First-principles data

| Formula | Space group | Case | Theory | Remark | Result |
|---|---|---|---|---|---|
| monoclinic HfZrO4 | P2_1 | As at the O position, ordered alloy, 2a site coordinated by 2 Zr, 1 Hf and 1 O at an average distance of 2.21 Å | HSE06 | - | nearest-neighbour distance dNN of As (neighbour: O), charge +7 1.80 Å; magnitude of the As displacement from its lattice site for defect charge +7 1.76 Å; nearest-neighbour distance dNN of As (neighbour: O), charge +5 1.79 Å; magnitude of the As displacement from its lattice site for defect charge +5 1.56 Å; nearest-neighbour distance dNN of As (neighbour: O), charge +3 1.80 Å; magnitude of the As displacement from its lattice site for defect charge +3 1.01 Å |
| monoclinic WO3 | P2_1/c | As at the W position | DD-RSH-CAM | this charge state isn't settled | nearest-neighbour distance dNN of As (neighbour: O), charge +3 1.62 Å; magnitude of the As displacement from its lattice site for defect charge +3 0.69 Å; nearest-neighbour distance dNN of As (neighbour: O), charge +2 1.65 Å; magnitude of the As displacement from its lattice site for defect charge +2 0.75 Å; nearest-neighbour distance dNN of As (neighbour: O), charge 0 1.74 Å; magnitude of the As displacement from its lattice site for defect charge 0 0.32 Å |
| monoclinic ZrO2 | P2_1/c | As interstitial defect | r2SCAN | - | nearest-neighbour distance dNN of As (neighbour: O), charge +5 1.76 Å; nearest-neighbour distance dNN of As (neighbour: O), charge +3 1.75 Å; nearest-neighbour distance dNN of As (neighbour: O), charge -1 1.92 Å; nearest-neighbour distance dNN of As (neighbour: Zr), charge -3 2.49 Å |
| YAG (Y3Al5O12) | - | As interstitial defect | HSE06 | this charge state isn't settled | nearest-neighbour distance dNN of As (neighbour: O), charge +5 1.74 Å; nearest-neighbour distance dNN of As (neighbour: O), charge +3 1.71 Å; nearest-neighbour distance dNN of As (neighbour: O), charge +1 1.83 Å; nearest-neighbour distance dNN of As (neighbour: O), charge -1 1.86 Å |
| bixbyite Sc2O3 | - | As interstitial defect | DD-RSH-CAM | - | nearest-neighbour distance dNN of As (neighbour: O), charge +5 1.82 Å; nearest-neighbour distance dNN of As (neighbour: O), charge +3 1.75 Å; nearest-neighbour distance dNN of As (neighbour: O), charge +1 2.04 Å |
| α-Ga2O3 | R-3c | As at the O position | DD-RSH-CAM | - | nearest-neighbour distance dNN of As (neighbour: O), charge +3 1.78 Å; magnitude of the As displacement from its lattice site for defect charge +3 1.34 Å; nearest-neighbour distance dNN of As (neighbour: O), charge +1 1.87 Å; magnitude of the As displacement from its lattice site for defect charge +1 0.77 Å; nearest-neighbour distance dNN of As (neighbour: Ga), charge -1 2.21 Å; magnitude of the As displacement from its lattice site for defect charge -1 0.07 Å |
| polar orthorhombic HfO2 | Pca2_1 | As at the O position, 4a site, nearest neighbours 3 Hf + 1 O, d_avg = 2.21 Å | DD-RSH-CAM | - | nearest-neighbour distance dNN of As (neighbour: O), charge +5 1.76 Å; magnitude of the As displacement from its lattice site for defect charge +5 1.31 Å; nearest-neighbour distance dNN of As (neighbour: O), charge +3 1.80 Å; magnitude of the As displacement from its lattice site for defect charge +3 1.01 Å; nearest-neighbour distance dNN of As (neighbour: O), charge +1 1.93 Å; magnitude of the As displacement from its lattice site for defect charge +1 0.18 Å |
| cubic SrTiO3 | - | As at the Ti position | r2SCAN | - | nearest-neighbour distance dNN of As (neighbour: O), charge +1 1.85 Å; magnitude of the As displacement from its lattice site for defect charge +1 0.00 Å |
| alpha-TeO2 | P4_12_12 | As at the O position | HSE06 | - | nearest-neighbour distance dNN of As (neighbour: O), charge +3 1.77 Å; magnitude of the As displacement from its lattice site for defect charge +3 1.02 Å; nearest-neighbour distance dNN of As (neighbour: O), charge +1 1.88 Å; magnitude of the As displacement from its lattice site for defect charge +1 0.67 Å; nearest-neighbour distance dNN of As (neighbour: Te), charge -1 2.50 Å; magnitude of the As displacement from its lattice site for defect charge -1 0.62 Å |
| tetragonal PbTiO3 | - | As interstitial defect | HSE06 | - | nearest-neighbour distance dNN of As (neighbour: O), charge +5 1.78 Å; nearest-neighbour distance dNN of As (neighbour: O), charge +3 1.84 Å; nearest-neighbour distance dNN of As (neighbour: O), charge -1 1.82 Å |
| cuprite (Cu2O) | - | As interstitial defect | r2SCAN | this charge state isn't settled | nearest-neighbour distance dNN of As (neighbour: O), charge +1 1.91 Å; nearest-neighbour distance dNN of As (neighbour: Cu), charge 0 2.30 Å; nearest-neighbour distance dNN of As (neighbour: Cu), charge -1 2.28 Å |
| rhombohedral YOF | R-3m | As at the Y position | r2SCAN | - | nearest-neighbour distance dNN of As (neighbour: O), charge +2 1.70 Å; magnitude of the As displacement from its lattice site for defect charge +2 0.67 Å; nearest-neighbour distance dNN of As (neighbour: O), charge 0 1.84 Å; magnitude of the As displacement from its lattice site for defect charge 0 0.37 Å; nearest-neighbour distance dNN of As (neighbour: O), charge -2 1.92 Å; magnitude of the As displacement from its lattice site for defect charge -2 0.93 Å |